At the scalar-relativistic r2SCAN level, an isolated pair of neutral Ni and Kr atoms (lowest electronic state found, classical scattering by the repulsive part of the potential, by centre-of-mass energy) (remark: not checked against measurements) shows a momentum-transport cross section for collisions at 100 eV of 3.68 Å², a momentum-transport cross section for collisions at 300 eV of 2.34 Å², a momentum-transport cross section for collisions at 1000 eV of 1.33 Å² and a momentum-transport cross section for collisions at 3000 eV of 0.678 Å². According to scalar-relativistic LDA, an isolated pair of neutral Co and Pd atoms (lowest electronic state found, classical scattering by the repulsive part of the potential, by centre-of-mass energy) (remark: not checked against measurements) has a momentum-transport cross section for collisions at 100 eV of 3.84 Å², a momentum-transport cross section for collisions at 300 eV of 2.45 Å², a momentum-transport cross section for collisions at 1000 eV of 1.38 Å² and a momentum-transport cross section for collisions at 3000 eV of 0.755 Å². According to scalar-relativistic ωB97M-V, a single gas-phase pair of neutral Be and Cs atoms (collision treated classically, repulsive wall only, lowest state found, as a function of relative translational energy) (remark: not checked against measurements) has a momentum-transport cross section for collisions at 100 eV of 2.94 Å², a momentum-transport cross section for collisions at 300 eV of 1.50 Å², a momentum-transport cross section for collisions at 1000 eV of 0.646 Å² and a momentum-transport cross section for collisions at 3000 eV of 0.261 Å². At the scalar-relativistic r2SCAN level, a single gas-phase pair of neutral He and S atoms (collision treated classically, repulsive wall only, lowest state found, as a function of relative translational energy) (remark: not checked against measurements) shows a momentum-transport cross section for collisions at 100 eV of 1.08 Å², a momentum-transport cross section for collisions at 300 eV of 0.519 Å², a momentum-transport cross section for collisions at 1000 eV of 0.166 Å² and a momentum-transport cross section for collisions at 3000 eV of 0.0478 Å². At the scalar-relativistic MP2 level, a single gas-phase pair of neutral C and S atoms (collision treated classically, repulsive wall only, lowest state found, as a function of relative translational energy) (remark: not checked against measurements) shows a momentum-transport cross section for collisions at 100 eV of 1.96 Å², a momentum-transport cross section for collisions at 300 eV of 1.00 Å² and a momentum-transport cross section for collisions at 1000 eV of 0.407 Å². According to scalar-relativistic LDA, a single gas-phase pair of neutral O and Mo atoms (collision treated classically, repulsive wall only, lowest state found, as a function of relative translational energy) (remark: not checked against measurements) has a momentum-transport cross section for collisions at 100 eV of 2.45 Å², a momentum-transport cross section for collisions at 300 eV of 1.55 Å², a momentum-transport cross section for collisions at 1000 eV of 0.792 Å² and a momentum-transport cross section for collisions at 3000 eV of 0.358 Å². At the scalar-relativistic ωB97M-V level, a single gas-phase pair of neutral Ag and Re atoms (collision treated classically, repulsive wall only, lowest state found, as a function of relative translational energy) (remark: not checked against measurements) shows a momentum-transport cross section for collisions at 100 eV of 5.19 Å², a momentum-transport cross section for collisions at 300 eV of 3.40 Å², a momentum-transport cross section for collisions at 1000 eV of 2.01 Å² and a momentum-transport cross section for collisions at 3000 eV of 1.14 Å². At the scalar-relativistic ωB97M-V level, a single gas-phase pair of neutral F and Kr atoms (collision treated classically, repulsive wall only, lowest state found, as a function of relative translational energy) (remark: not checked against measurements) shows a momentum-transport cross section for collisions at 100 eV of 2.71 Å², a momentum-transport cross section for collisions at 300 eV of 1.64 Å², a momentum-transport cross section for collisions at 1000 eV of 0.795 Å² and a momentum-transport cross section for collisions at 3000 eV of 0.356 Å². According to scalar-relativistic r2SCAN, an isolated pair of neutral Li and Ru atoms (lowest electronic state found, classical scattering by the repulsive part of the potential, by centre-of-mass energy) (remark: not checked against measurements) has a momentum-transport cross section for collisions at 100 eV of 1.89 Å², a momentum-transport cross section for collisions at 300 eV of 1.01 Å², a momentum-transport cross section for collisions at 1000 eV of 0.444 Å² and a momentum-transport cross section for collisions at 3000 eV of 0.173 Å². At the scalar-relativistic Hartree-Fock level, a single gas-phase pair of neutral Mg and Sr atoms (collision treated classically, repulsive wall only, lowest state found, as a function of relative translational energy) (remark: not checked against measurements) shows a momentum-transport cross section for collisions at 100 eV of 3.88 Å², a momentum-transport cross section for collisions at 300 eV of 2.05 Å², a momentum-transport cross section for collisions at 1000 eV of 0.987 Å² and a momentum-transport cross section for collisions at 3000 eV of 0.450 Å². According to scalar-relativistic CCSD(T), a single gas-phase pair of neutral N and Pd atoms (collision treated classically, repulsive wall only, lowest state found, as a function of relative translational energy) (remark: not checked against measurements) has a momentum-transport cross section for collisions at 100 eV of 2.46 Å², a momentum-transport cross section for collisions at 300 eV of 1.51 Å², a momentum-transport cross section for collisions at 1000 eV of 0.772 Å² and a momentum-transport cross section for collisions at 3000 eV of 0.346 Å². At the scalar-relativistic PBE0 level, a single gas-phase pair of neutral P and Kr atoms (collision treated classically, repulsive wall only, lowest state found, as a function of relative translational energy) (remark: not checked against measurements) shows a momentum-transport cross section for collisions at 100 eV of 3.95 Å², a momentum-transport cross section for collisions at 300 eV of 2.24 Å², a momentum-transport cross section for collisions at 1000 eV of 1.07 Å² and a momentum-transport cross section for collisions at 3000 eV of 0.502 Å².